* dissociation of adsorbed BH$_{3}$ into BH$_{2}$* and H* on Rh(111) bearing 1.3 hexafluoroacetylacetonate per nm², 1.57 nm² cell, hfac: hexafluoroacetylacetonate: optB88-vdW//rev-vdW-DF2 (remark: the same calculation in rev-vdW-DF2 missed its lab check on clean surfaces' barriers) activation barrier from the adsorbed reactant 0.11 eV, reverse activation barrier from the separately adsorbed products 0.17 eV
* amorphous 5:1:3 indium-gallium-zinc oxide, In atom (bonded to 5 O; 2.83 Å from the defect) at an O vacancy holding one H (charge -1; as H on metal; the missing O was bonded to 2 In and 2 Zn; nearest metals In at 1.7 Å, In at 2.0 Å, Zn at 2.3 Å, Zn at 2.9 Å and Ga at 3.6 Å): r2SCAN (remark: not checked against measurements; a learned potential made the glass; it may ionize in a larger cell; metals trap two of the electrons, and in HSE06 such forms are almost never as stable as charge +1; without the cell's charged background, about 0.2 eV higher per unit of positive charge; with the core hole its sign may differ) initial-state In 1s binding-energy shift (relative to its element's mean in the defect-free film) 0.27 eV, initial-state In 1s binding-energy shift (relative to the same atom without the defect) 0.10 eV
* α-quartz SiO2 in P3221, C on O's site next to interstitial Cu, charge +2, spin 1/2, about C1 symmetry, nucleus: Cu with 2 O at 1.86 to 1.89 Å and 1 C at 2.11 Å, part of the defect, 2.11 Å from the atom with the most spin: r2SCAN on HSE06 geometries (remark: transition-metal guests' couplings missed their lab check; may be spin-contaminated; much of the isotropic part may be the PAW potential's error; the orbital term is left out, and may be large) isotropic ⁶³Cu hyperfine coupling a 85.1 MHz
* ordered Hf$_{0.5}$Zr$_{0.5}$O$_{2}$ in Pc, Ta$_{Hf}$–H$_{i}$, polar orthorhombic phase, Hf and Zr in alternate (001) planes, charge +1, spin 1/2, about C1 symmetry, nucleus: Hf with 7 O at 2.08 to 2.21 Å and 1 H at 2.44 Å, 3.85 Å from the atom with the most spin: HSE06 (remark: this charge is never the stable one) net spin on the atom (in its Voronoi cell) 0.005 electrons, net d spin on the atom (in its PAW sphere) 0.005 electrons
* bixbyite In$_{2}$O$_{3}$ in Ia$\bar{3}$, Zn$_{In}$–Zr$_{In}$, charge +1, spin 1/2, on the In site with 6 O at a mean 2.19 Å and the In site with 6 O at a mean 2.19 Å, about C1 symmetry, nucleus: In with 6 O at 2.15 to 2.19 Å, 2.17 Å from the atom with the most spin: HSE06 (remark: the isotropic part lacks core polarization) principal ¹¹⁵In hyperfine value (smallest in size) -109 MHz, principal ¹¹⁵In hyperfine value (middle in size) -112 MHz, principal ¹¹⁵In hyperfine value (largest in size) -120 MHz
* rhodium silicide (RhSi) in Pnma, vacancy-mediated manganese diffusion, substitutional on the Rh site, paired with a Rh vacancy, b < a < c setting: RPBE on r2SCAN geometries (remark: not checked against measurements) solute-vacancy binding energy (positive if they attract) 0.14 eV
* rutile TiO2 with 2 Al for Ti and 1 O vacancy in 8 formula units, lowest arrangement found, (101) film strained 50% of the way to the lattice of SnO2, space group P1: LDA (remark: not checked against measurements; the film keeps a shear from its dopants' order) strain imposed on the film's plane through the basal lattice constant (positive if tensile) 2.45 %, strain imposed on the film's plane through lattice constant c (positive if tensile) 4.52 %
* single Sn adatom at a close-packed step of fcc Co(100): transition-state theory on RPBE (remark: the same calculation in r2SCAN+rVV10 missed its lab check on barriers; the prefactor is assumed, and may be tenfold off) rate per path of descending the step by exchange (25 °C) 0.0085 s⁻¹, rate per path of descending the step by exchange (100 °C) 6.5 s⁻¹, rate per path of descending the step by exchange (250 °C) 13000 s⁻¹, rate per path of descending the step by exchange (400 °C) 850000 s⁻¹
* β-Ga2O3 (C2/m) with La on 1.67% of the Ga sites (6.3×10²⁰ cm⁻³), periodic array of neutral dopants, site beside 6 O, at the undoped r2SCAN lattice, no spin-orbit coupling: LAK on r2SCAN geometries (remark: not checked against measurements) shift of the valence band edge on doping (aligned at the host's cores) 0.001 eV, spectral weight kept by the valence band edge 94 %, share of the valence band edge on La 0.3 %, shift of the conduction band edge on doping (aligned at the host's cores) 0.074 eV, spectral weight kept by the conduction band edge 96 %, share of the conduction band edge on La 0.2 %
* isolated Mo adatom on Ta(110) with 25% Mg in the top layer: transition-state theory on PBEsol with r2SCAN+rVV10's prefactor (remark: not checked against measurements; the adatom is metastable, as it's lower once it enters or rearranges the surface; the added element's arrangement is assumed; the prefactor is assumed, and may be tenfold off) rate per path of exchange with a surface atom (25 °C) 0.070 s⁻¹, rate per path of exchange with a surface atom (100 °C) 47 s⁻¹, rate per path of exchange with a surface atom (250 °C) 80000 s⁻¹, rate per path of exchange with a surface atom (400 °C) 4.9e+06 s⁻¹
* a-Ga-Zn-O (cation ratio Ga:Zn = 5:1), undefected: r2SCAN with semicore states (remark: such values missed their lab check; a learned potential made the glass) mean size of the quadrupole coupling C_Q of ¹⁷O (mean over 8 quenched samples) 4.96 MHz, mean size of the quadrupole coupling C_Q of ¹⁷O (lowest of 8 quenched samples) 4.78 MHz, mean size of the quadrupole coupling C_Q of ¹⁷O (highest of 8 quenched samples) 5.24 MHz, scatter (1σ) of the mean size of the quadrupole coupling C_Q of ¹⁷O (over 8 quenched samples) 0.17 MHz, mean size of the quadrupole coupling C_Q of ⁶⁷Zn (mean over 8 quenched samples) 21.6 MHz, mean size of the quadrupole coupling C_Q of ⁶⁷Zn (lowest of 8 quenched samples) 18.4 MHz
* (111)-oriented CaTiO$_{3}$/CaZrO$_{3}$ perovskite superlattice, alternating 2 and 2 cation planes, zero stress: PBEsol (remark: not checked against measurements) energy relative to 0.5 perovskite CaTiO3 + 0.5 perovskite CaZrO3 71.6 meV per formula unit
* perovskite-phase SrZrO$_{3}$ with 2 sodium substituted for strontium and 1 oxygen vacancy for every 8 formula units, most stable configuration found, stress-free, Pm symmetry, pseudocubic setting (a ≤ b ≤ c): LDA (remark: the same calculation in PBEsol on the r2SCAN+rVV10 structure missed its lab check) optical permittivity along a 4.54, optical permittivity along b 4.54, optical permittivity along c 4.44
* V_O near the interface of amorphous SiO$_{2}$ deposited on monolayer MoS$_{2}$, 4.5 Å into the amorphous SiO2 from interface 1, total charge +1, reaction: Si-H-Si → Si-Si + H on a nearby anion: HSE06+D3(BJ) (remark: one path at one site in one model; not checked against measurements) forward barrier 2.05 eV
* Ta substituting for Co at the coincidence interface of Si-terminated CoSi$_{2}$(111) with β-Si$_{3}$N$_{4}$(0001), A = 0.49 nm² per solute, coincidence lattice of 4:1 surface meshes, azimuthal rotation 0°, Si$_{3}$N$_{4}$ strained by -1.2% and -1.2%: PBEsol (remark: not checked against measurements; an idealized interface, with no sites tried inside the Si3N4; depends on the coverage, as the cell is narrow) segregation energy from its most stable form, off the lattice sites beside an empty Co site, in bulk CoSi2 (negative if bound) (most stable site) -0.86 eV
* Pmc21 MgZnO$_{2}$ doped with 1.3×10^21 cm^-3 In on Zn sites (6.25% substitution), ordered alloy, periodically repeated neutral dopants, lattice constants fixed at the undoped r2SCAN values, no SOC: LAK on r2SCAN geometries (remark: not checked against measurements) Fermi level above the conduction band edge (undoped host with as many electrons in rigid bands) 1.084 eV, density of states at the Fermi level (undoped host with as many electrons in rigid bands) 2.3e+21 per eV per cm³